| Compound | Symmetry | System | Functional | Remark | Result |
|---|---|---|---|---|---|
| WTe2 | - | 2D sheet | PW91 | - | mean density of states in a window of roughly ±0.2 eV centred on EF 0.165 states/eV per atom |
| ScYN2 | P4/mmm | on the lattice of ScInN2 | PW91 | doubtful | mean density of states in a window of roughly ±0.2 eV centred on EF 0.027 states/eV per atom |
| Na2MnNiO4 | I-4m2 | - | GGA-PBEsol | - | mean density of states in a window of roughly ±0.2 eV centred on EF 0.272 states/eV per atom; spin polarization near EF 24.82 %; maximum atom-resolved spin moment 3.280 μB |
| TaGeSi | I4mm | +0.75% biaxial strain in the (001) plane | r²SCAN | - | mean density of states in a window of roughly ±0.2 eV centred on EF 0.269 states/eV per atom; average electron speed at the Fermi level 8.151 10⁵ m/s |
| T′-La2CuO4 | - | on the lattice of La2PdO4 | GGA-PBE | doubtful | mean density of states in a window of roughly ±0.2 eV centred on EF 0.182 states/eV per atom |
| Al2Se2Te | - | 2D sheet | GGA-PBE | - | mean density of states in a window of roughly ±0.2 eV centred on EF 0.211 states/eV per atom |
| Ba2TiRuO6 | C2/m | on the lattice of Ba2PbRuO6 | GGA-PBE | - | mean density of states in a window of roughly ±0.2 eV centred on EF 0.273 states/eV per atom; spin polarization near EF -51.03 %; maximum atom-resolved spin moment 1.357 μB |
| L12 NbRu3 | Pm-3m | -2.4% biaxial strain in the (001) plane, other dimensions held | r²SCAN | - | mean density of states in a window of roughly ±0.2 eV centred on EF 0.986 states/eV per atom; average electron speed at the Fermi level 5.388 10⁵ m/s; energy relative to the unstrained structure 34.70 meV/atom; average in-plane stress (tensile positive) -17.17 GPa |